Q: What does r2SCAN+rVV10 give for a bilayer of GaSe-type GaInSe2 (Se-Ga-In-Se from the bottom) on SnSe2 in AbC AbbA stacking (sites lettered from the bottom, anions in capitals, strained to a common lattice) (remark: not checked against measurements)?
A: The interlayer separation measured between the facing planes of atoms is 3.154 Å, the out-of-plane potential difference (top minus bottom, in vacuum) is -213.5 mV, the interlayer shear phonon frequency with the layers treated as rigid is 14.7 1/cm, the interlayer breathing mode of rigid layers is 24.2 1/cm and the interlayer charge transfer (electrons moved from the lower to the upper layer) is -2.07 ×10¹² cm⁻².

Q: What does HSE06 ΔSCF on r2SCAN geometries give for gallium replacing zirconium paired with fluorine in an interstitial position (Ga_Zr–Fᵢ) in monoclinic ZrO₂ in P2₁/c, monoclinic (charge 0, on the O site with 3 Zr at 2.05 to 2.16 Å, atom: F with 2 Zr at 2.15 to 2.19 Å, 7 O at 2.40 to 2.79 Å and 1 Ga at 2.52 Å, part of the defect) (remark: such values missed their lab check, which had only other elements)?
A: The ΔE_B(F 1s) relative to F_O (q = +1) is -1.31 eV.

Q: What does HSE06 ΔSCF on r2SCAN geometries give for a Zn atom (with a share of the trapped electrons; neighbours O at 1.97, 2.19 and 2.20 Å; nearest metal Zn at 2.45 Å; 2.84 Å from the defect) at interstitial H (charge -1; as a hydroxyl; nearest metals Zn at 2.5 Å, Zn at 2.6 Å, Zn at 2.7 Å, Zn at 2.7 Å and Zn at 2.8 Å) in amorphous In-Zn oxide (In:Zn = 1:3) (remark: not checked against measurements; a learned potential made the glass; it may ionize in a larger cell; metals trap two of the electrons, and in HSE06 such forms are almost never as stable as charge +1; includes a lasting rearrangement of the glass; without the cell's charged background, about 0.2 eV higher per unit of positive charge)?
A: The core-electron binding energy shift ΔCEBE of Zn 2p from the Zn mean in the defect-free film is 0.37 eV.

Task: estimate the RPBE ΔSCF on r2SCAN+rVV10 geometries result for a W atom (in ClO2W; bonded to 2 O and Cl, and to Cu of the surface) of reacted WO2Cl2 (split into ClO2W (on Cu) and Cl (on Cu)) on bare Cu(111) (coverage 1.14 per nm²) (remark: its lab check passed, but had no case like this; its calibration, in a metal, may not carry over; other products may be lower; less sure for a transition metal in a compound).
Answer: W 4f7/2 core-level binding energy relative to E_F (calibrated against one experimental peak) 32.85 eV

Q: What does HSE06 on r2SCAN geometries give for an In atom (bonded to 5 O; 2.83 Å from the defect) at interstitial H (charge -1; as a hydroxyl; nearest metals In at 2.7 Å, In at 2.8 Å, In at 2.8 Å, In at 3.0 Å and In at 3.0 Å) in amorphous phase of In-Ga-Zn-O with 10:1:1 cation stoichiometry (remark: such values missed their lab check, which had only other elements; a learned potential made the glass; metals trap two of the electrons, and in HSE06 such forms are almost never as stable as charge +1; includes a lasting rearrangement of the glass)?
A: The ¹¹⁵In nuclear quadrupole coupling constant (C_Q) is 241 MHz.

Task: estimate the DD-PBE0 on HSE06 geometries result for Al on Hf's site next to W on Hf's site in monoclinic HfO2 in P21/c (charge 0, spin 1/2, about C1 symmetry, nucleus: O with 1 W at 1.93 Å and 2 Hf at 2.16 Å, 1.93 Å from the atom with the most spin) (remark: the sign means little, as η is near 1).
Answer: ¹⁷O NQCC -2.44 MHz

Task: estimate the r2SCAN+rVV10//rev-vdW-DF2 result for CH₂C(CH)O adsorbed on the Al/Ru-terminated RuAl(110) surface (remark: the same calculation in rev-vdW-DF2 missed its lab check; the slab's lower magnetic state isn't used).
Answer: formation energy w.r.t. CH₄(g) + H₂O(g) + H₂(g) 2.86 eV

Q: What does r2SCAN give for molybdenum replacing aluminum (Mo_Al) in alpha-AlF₃?
A: The shortest Mo–F bond length, q = -2 is 2.06 Å and the off-centre displacement of the Mo atom at charge -2 is 0.64 Å.